Computed values

DFT (r2SCAN) gives La2Sc2Si2C (space group I4/mmm) a CIE L* of 70, a CIELAB a* (+ red, − green) of 1, a CIELAB b* of 3 and a C* value in CIELAB color space of 4. DFT (r2SCAN) predicts that Pt5Al2Si (space group Pbam) has a CIE L* of 76, a CIELAB a* (+ red, − green) of 0.00, a CIELAB b* of 2 and a C* value in CIELAB color space of 2.